harmonic transition-state theory on RPBE//rev-vdW-DF2 run on elementary step SiHF* + * → SiH* + F* on Mo(110) finished: log10 of the forward rate coefficient in s⁻¹ at 200 °C = 1.8, log10 of the forward rate coefficient in s⁻¹ at 300 °C = 3.7, log10 of the forward rate coefficient in s⁻¹ at 400 °C = 5.0, log10 kb (s⁻¹ per site, unit coverages) at 300 °C = 6.5
harmonic transition-state theory on RPBE//rev-vdW-DF2 run on Ru(C2H5)F4(a) → RuF4(a) + C2H5(a) on the ruthenium (0001) surface (remark: the saddle has no imaginary mode on a rigid slab; further bonds break past the saddle) finished: log10 of the forward rate coefficient in s⁻¹ at 200 °C = 7.1, log10 of the forward rate coefficient in s⁻¹ at 300 °C = 8.1, log10 of the forward rate coefficient in s⁻¹ at 400 °C = 8.8, log10 kb (s⁻¹ per site, unit coverages) at 300 °C = 7.5